Calculated properties

compound	space group	functional	result
gasparite-(La) (lanthanum arsenate)	-	r2SCAN	effective mass of electrons at an angle of 3° to the normal of the (100) plane 0.56 m_e; electron effective mass along b 0.59 m_e; electron effective mass along a direction 3° from [001] 0.63 m_e
La2Mg3Ag4	Cmce, no. 64	r2SCAN	lightness in the CIE L*a*b* color space 85; CIELAB a* 1; b* (CIELAB color) 7; C* 7